First-principles data

When RbAg4Sb2 (R-3m) (no spin) is calculated with r2SCAN, the formation energy per atom is -0.18 eV atom⁻¹.
We ran HSE06 on SrAlSiN₃ (P2₁) and found that its electron complexity factor (HSE06) is 1.8, its smallest principal electron effective mass (HSE06) is 0.53 m_e, its HSE06 electron effective mass along the heaviest direction is 1.15 m_e, its minimum same-k energy spacing from the lowest conduction band to the next near the conduction band minimum in HSE06 is 0.22 eV, its assured Fermi surface complexity factor for electrons from HSE06 is 1.7 and its assured HSE06 electron DOS effective mass is 1.05 m_e.
When tetragonal Na₃SbS₄ (P4̄2₁c) is calculated with DD-RSH-CAM with spin-orbit coupling, the theoretical DD-RSH-CAM minimum direct gap minus fundamental gap is 0.00 eV.
We ran r2SCAN+U on double perovskite Ba₂NiMoO₆ and found that its equilibrium crystal shape (ECS) elongation is 1, its flatness of the equilibrium crystal shape is 1, its average surface energy γ_avg of the Wulff particle is 1.04 J/m^2 and its formation energy at a particle size of 5 nm is -2.378 eV atom⁻¹.
When BaPt4Ge2 (P42/mnm) is calculated with r2SCAN+rVV10, the formation energy per atom is -0.62 eV atom⁻¹.
We ran r2SCAN on hexagonal MoP and found that its ρ is 7.31 g/cc, its energy above the convex hull of competing phases is -114 meV/atom, its cohesive energy per atom is 5.22 eV atom⁻¹ and its total DOS at the Fermi energy is 0.37 per eV per atom. As measured, it has a density of 7.34 g/cm³.
We ran HSE06 on the magnesium cadmium sulfide Mg₃CdS₄ (P4̄3m) and found that its magnetization M is 0.00 Bohr magnetons per atom.
When GdScGe₂O₇ (C2) is calculated with r2SCAN, the shear modulus is 44 GPa and the tensile modulus is 118 GPa.
When the barium strontium praseodymium oxide Ba₂₄Sr₇PrO₃₂ (R3m) is calculated with r2SCAN0, the V/N is 20.1 Å3/atom.
We ran r2SCAN+rVV10 on cubic perovskite SrFeO₃ (Pm3̄m) and found that its shear modulus is 108 GPa and its tensile modulus is 265 GPa.
We ran evGW0 on Sb₂Te₂S (R3̄m) and found that its theoretical VBM–CBM gap is 0.51 eV.
When Ca6Mg2O (Fm-3m) is calculated with r2SCAN+rVV10, the ρ is 1.90 g/cc, the energy above the convex hull of competing phases is 68 meV/atom, the cohesive energy per atom is 2.90 eV atom⁻¹ and the total DOS at the Fermi energy is 0.87 per eV per atom.
When the sodium calcium lutetium fluoride NaCaLuF₆ (P3) is calculated with r2SCAN, the bulk modulus B is 92 GPa.
When the (10-11) surface of HfTi2 (P6/mmm) (slab: large) is calculated with the study of adsorption in BEEF-vdW (on RPBE's structures), the standard deviation of the oxygen adsorption energy over the BEEF-vdW ensemble is 0.28 eV.
When the (110) surface of Zr3Cd3O (Fd-3m) is calculated with r2SCAN+rVV10, the γ_surf is 1.59 J/m^2.
When PtBiSb (P213) is calculated with HSE06 with spin-orbit coupling, the theoretical VBM–CBM gap is 0.00 eV.
When Li₂CdSiS₄ (Pmn2₁) is calculated with r2SCAN, the magnetization M is 0.00 Bohr magnetons per atom.
We ran r2SCAN+rVV10 on the copper tin fluoride CuSnF₆ (P1̄) and found that its ρ is 4.90 g/cc, its energy above the convex hull of competing phases is -45 meV/atom and its cohesive energy per atom is 4.03 eV atom⁻¹.
When Sc2Si2O7 (P21/m) is calculated with r2SCAN+rVV10, the formation energy per atom is -3.43 eV atom⁻¹.
We ran r2SCANh on Al₃₁Ge₁₆BS₁₆ (P2) and found that its theoretical electronic band gap E_g with SOC included is 1.89 eV, its ρ is 3.05 g/cc and its energy above the convex hull of competing phases is 75 meV/atom.
We ran HSEsol on HfSe₂S (P2₁/m) and found that its theoretical VBM–CBM gap is 1.06 eV.
When the (211) facet of intermetallic V₂WMo (Fm3̄m) is calculated with r2SCAN, the γ_surf is 3.30 J/m^2.
When the barium tantalum oxide Ba₂Ta₂O₇ (Cmcm) is calculated with r2SCAN, the ρ is 7.64 g/cc, the energy above the convex hull of competing phases is 14 meV/atom and the cohesive energy per atom is 6.92 eV atom⁻¹.
When pauflerite (VO(SO₄)) is calculated with r2SCAN+U, the formation energy per atom is -1.93 eV atom⁻¹. In experiments on VO(SO4) (phase not stated), the formation enthalpy is -312.5 kcal/mol (298 K).
We ran r2SCAN+rVV10 on the (101̄) facet of scandium zirconium oxide Sc₄ZrO (C2/c) and found that its vacuum work function is 3.44 eV.
When Gd₄SiI₅ (C2/m) is calculated with r2SCAN, the formation energy per atom is -1.37 eV atom⁻¹.
We ran r2SCAN on the (112̄1) facet of intermetallic GdFeNi₄ (P6̄m2) and found that its vacuum work function is 4.07 eV.
We ran HSE06 on the zinc scandium gallium oxide Zn₃ScGaO₆ (R3m) and found that its magnetization M is 0.00 Bohr magnetons per atom.
When the hafnium molybdenum silicide Hf₂Mo₃Si₄ (Pnma) is calculated with r2SCAN, the formation energy per atom is -0.68 eV atom⁻¹.
We ran r2SCAN on interstitial Na in Fe3Al2Si3 (P-1) (remark: with one Al atom pushed out of its site) and found that its voltage for inserting one sodium atom is -4.73 V and its relaxation volume of one Na interstitial is 21.1 Å^3.
We ran r2SCAN on the (011̄5) facet of intermetallic Ti₂NbMo₂ (R3̄m) and found that its γ_surf is 2.40 J/m^2.
When intermetallic Sr₂RhCu (Amm2) is calculated with r2SCAN, the formation energy per atom is -0.18 eV atom⁻¹.